First-principles data

compound, space group, theory, result, measured
BiInTe2, R-3m, HSE, net moment 0.00 μB/atom, -
Ag3PO4, P-43n, r²SCAN+rVV10, energy of formation -1.24 eV/atom, formation enthalpy -988.31 kJ/mol